MACE-MPA-0 (machine-learned potential) gives cubic V3Co (Pm-3n, No. 223) a cell volume per atom of 12 Å³/atom.